[DFT (PBEsol)] Ni7Ge (P-6m2): density of states within about 0.2 eV of the Fermi level = 1.549 states/eV per atom, spin polarisation near the Fermi level = -59.75 %, largest spin moment on one atom = 0.531 μB, shear modulus (Hill average) = 79.60 GPa, Young's modulus (Hill average) = 213.2 GPa, elastic constant C11 = 342.3 GPa
[MS0] Sc2Cu2Ga (P4/mbm) (remark: doubtful): density of states within about 0.2 eV of the Fermi level = 0.666 states/eV per atom
[DFT (PBEsol)] UIn3 (Pm-3m) (remark: not the ground state): density of states within about 0.2 eV of the Fermi level = 1.610 states/eV per atom, mean Fermi velocity = 1.742 10⁵ m/s, spin polarisation near the Fermi level = 67.32 %, shear modulus (Hill average) = 45.16 GPa, Young's modulus (Hill average) = 113.8 GPa, elastic constant C11 = 123.4 GPa
[PBEsol+SOC] SmCoSi (P4/nmm), P = 9 GPa: density of states within about 0.2 eV of the Fermi level = 2.854 states/eV per atom, largest spin moment on one atom = 5.382 μB, largest orbital moment on one atom, in size = 1.610 μB
[r2SCAN meta-GGA] TiMnAs (P-62m) (remark: doubtful): density of states within about 0.2 eV of the Fermi level = 0.733 states/eV per atom, spin polarisation near the Fermi level = -55.67 %, largest spin moment on one atom = 3.170 μB
[r2SCAN meta-GGA] Sn3Si2 (R-3m), +2% biaxial strain in the (0001) plane: density of states within about 0.2 eV of the Fermi level = 0.029 states/eV per atom, energy relative to the unstrained cell = 8.973 meV/atom, mean in-plane stress, positive in tension = 2.434 GPa
[DFT-LDA] Ag2NiSn (P3m1): density of states within about 0.2 eV of the Fermi level = 0.378 states/eV per atom
[r2SCAN-L] IrPd (I41/amd): density of states within about 0.2 eV of the Fermi level = 1.199 states/eV per atom, mean Fermi velocity = 3.711 10⁵ m/s
[DFT-LDA] PtTe2 (P-3m1), under biaxial strain of +2% in the (0001) plane, other dimensions fixed: density of states within about 0.2 eV of the Fermi level = 0.428 states/eV per atom, mean Fermi velocity = 5.326 10⁵ m/s, energy relative to the unstrained cell = 13.05 meV/atom, mean in-plane stress, positive in tension = 4.225 GPa
[r2SCAN+rVV10] Co2IrNi3Ga2 (P-4m2), +1.5% biaxial strain in the (001) plane: density of states within about 0.2 eV of the Fermi level = 0.606 states/eV per atom, spin polarisation near the Fermi level = -52.13 %, largest spin moment on one atom = 1.811 μB
[DFT-LDA] PtCo2PdNi4 (P-4m2): density of states within about 0.2 eV of the Fermi level = 1.287 states/eV per atom, spin polarisation near the Fermi level = -64.63 %, largest spin moment on one atom = 1.761 μB
[DFT (PBEsol)] Mn2Ti2CSi2 (I4/mmm): density of states within about 0.2 eV of the Fermi level = 0.738 states/eV per atom, spin polarisation near the Fermi level = -8.23 %, shear modulus (Hill average) = 106.0 GPa, Young's modulus (Hill average) = 269.6 GPa, elastic constant C11 = 402.6 GPa, elastic constant C12 = 129.9 GPa